DFT results

ordered ZnSe0.25S0.75 [P-43m, No. 215], interstitial Mn (Mn_{i}), ordered phase of the alloy by DD-RSH-CAM (remark: this charge state isn't settled) → distance from the Mn atom to its nearest neighbour, S (charge +2) 2.38 Å, distance from the Mn atom to its nearest neighbour, S (charge +1) 2.36 Å, distance from the Mn atom to its nearest neighbour, S (charge -1) 2.43 Å